{"compound": "ScInN2", "space_group": "R-3m", "system": "-1.6% biaxial strain in the (0001) plane", "method": "PBEsol", "lowest optical-branch frequency at the BZ center (negative for an imaginary mode) [1/cm]": 138.2, "mean electronic dielectric constant ε_∞": 8.960}